DFT results

Sc2VN3, (10-10) film, about 8 Å thick ({211} on the underlying cubic axes)
functional: r2SCAN meta-GGA
average DOS within approximately ±0.2 eV of the Fermi level: 0.412 states/eV per atom

Ti₂Si₃C₅ (#160), N_{C} (site 3 of 5), 6.67% N
functional: DFT (PBEsol)
length of lattice vector a: 3.146 angstrom
lattice parameter c: 39.42 angstrom
average bond length at the dopant site (4 nearest neighbors): 1.938 angstrom
relative variation of the volume per atom: -0.615 %

MnCr2O4 (F-43m), Sn substituting for Cr, 1 in 8
functional: DFT (PBE)
remark: doubtful: the moment doesn't fit the electron count, so bands are partly filled on this k-mesh
total spin magnetic moment of the cell: 20.42 μB
highest spin moment of any atom: 4.452 μB

HfZr3Si8 (C222), W substituting for Zr (next to 10 Si and 4 Zr), 16.7% W
functional: SCAN
average DOS within approximately ±0.4 eV of the Fermi level: 0.274 states/eV per atom

Li₃FeCo₂O₆ (lithium iron cobalt oxide) (#12), neutral Vac_{O} (next to 1 Co, 2 Fe and 3 Li), 36-atom cell
functional: PW91
average DOS within approximately ±0.4 eV of the Fermi level: 0.245 states/eV per atom
spin polarisation of the electronic states near the Fermi level: -11.69 %
total spin magnetic moment of the cell: 12.91 μB
highest spin moment of any atom: 3.933 μB

BiSbSeTe2 (Cm), (010) surface, 8.5 Å film
functional: DFT-LDA
remark: doubtful: it includes the strain energy of another functional's geometry
surface energy σ: 0.50 J m-2

Sb₂SSeTe (#160), free-standing 2D crystal, 2 layers
functional: DFT (PBE)
calculated bandgap energy: 0.31 eV

MoWS₂Se₂ (#187), neutral W_{Se}, 24-atom cell, from the pure elements
functional: DFT (PBE)
remark: doubtful: it includes the strain energy of another functional's geometry
formation enthalpy: 5.64 eV

Cu2SnS3 (Cc), (010) surface, 17.5 Å film
functional: r2SCAN meta-GGA
mean nearest-neighbor separation: 2.297 angstrom
geometric slab thickness excluding atomic radii: 15.71 angstrom
minimum interatomic distance: 2.207 angstrom

CaCdF₄ (calcium cadmium fluoride) (#59), (100) surface plane, 7.8 Å film
functional: DFT-LDA
remark: doubtful: it includes the strain energy of another functional's geometry
surface energy σ: 0.75 J m-2

chalcopyrite CdGeAs₂
functional: DFT (PBE)
volume per atom: 26.4 Å^3/atom

Ti₂GaSi (titanium gallium silicide) (#26), (010) surface plane, 15.3 Å film
functional: DFT (PBE)
surface energy σ: 2.10 J m-2

V₂CSi (#166)
functional: DFT (PBEsol)
length of lattice vector a: 2.865 angstrom
lattice parameter c: 19.00 angstrom
crystal density: 5.237 g/cm3
mean nearest-neighbor separation: 2.154 angstrom
minimum interatomic distance: 1.991 angstrom

Ti2CO2 (I-4m2), (100) surface, 9.8 Å film
functional: HSE06 hybrid DFT
calculated min. direct gap: 0.879 eV

Ta₂W₂S₃Te₅ (#156)
functional: rVV10
average DOS within approximately ±0.4 eV of the Fermi level: 0.527 states/eV per atom

TaNbC₂ (tantalum niobium carbide) (#123), neutral Nᵢ, 32-atom cell
functional: DFT-LDA
maximum atomic displacement in the host lattice: 0.217 angstrom

Ga₅P₂As₃ (#160)
functional: DFT (PBEsol)
length of lattice vector a: 3.939 angstrom
lattice parameter c: 48.24 angstrom
crystal density: 4.883 g/cm3
mean nearest-neighbor separation: 2.395 angstrom
minimum interatomic distance: 2.355 angstrom

InGa intermetallic (#221), (110) surface plane, 12.5 Å film
functional: r2SCAN meta-GGA
calculated bandgap energy: 0.00 eV

RhCoNiAl₃ intermetallic (#71)
functional: r2SCAN meta-GGA
magnetic moment per atom: 0.21 μB/atom

Bi₂NbVO₈ (bismuth niobium vanadium oxide) (#119)
functional: r2SCAN meta-GGA
length of lattice vector a: 7.379 angstrom
lattice parameter c: 6.628 angstrom
crystal density: 6.348 g/cm3
mean nearest-neighbor separation: 1.883 angstrom
minimum interatomic distance: 1.722 angstrom

MoW₂GeSi₅ (#8), neutral Ge_{Si} (next to 1 Mo, 5 Si and 4 W), 27-atom cell, from the pure elements
functional: PET-OMat-S (machine-learned potential)
formation enthalpy: 0.71 eV

Al₂In₄ScYN₈ (#42)
functional: r2SCAN meta-GGA
direction-averaged hole mass mh (harmonic mean): 0.536 m_e

NbHfCN (#156)
functional: SevenNet-l3i5 (machine-learned potential)
volume per atom: 11.7 Å^3/atom

InGa2AlSbAs3 (Cm)
functional: SevenNet-l3i5 (machine-learned potential)
longitudinal acoustic velocity (polycrystalline average): 4.170 km s⁻¹
isotropic aggregate VS: 2.234 km s⁻¹
elastic-constant Debye temperature TD: 249.1 K